HSE06 gives Mn2CdZnO4 (manganese cadmium zinc oxide) in I-42m, #121 (remark: not the ground state) a net moment of 1.25 μB per atom.
r2SCAN+rVV10 gives ZrSeTe in C2/m (-0.8% uniaxial strain along [100]) a longest distance from Se to its first shell of neighbours of 2.688 Å and a mean transverse strain of 0.160 %.
r2SCAN-L gives Ru2GeO in R3m, #160 a calculated band gap of 0.00 eV.
PBEsol gives Pt5Li intermetallic in P4/mmm, #123 (remark: without LO-TO splitting) a top optical phonon of 439 cm⁻¹.
PET-OMat-S (machine-learned potential) predicts that BeZn2O3 (beryllium zinc oxide) in Imm2, #44 has a lowest optical phonon at the zone centre (negative if imaginary) of 116.2 cm⁻¹.
evGW@r2SCAN gives CaMoSe4 in I41/a a calculated band gap of 1.24 eV.
SG4 gives TiVMoCu intermetallic in F-43m, #216 (remark: without LO-TO splitting) a top optical phonon of 259 cm⁻¹.
optB88-vdW gives CdZn2STe2 in I-4m2, #119 (+1.5% [001] uniaxial strain) a calculated smallest direct gap of 0.611 eV.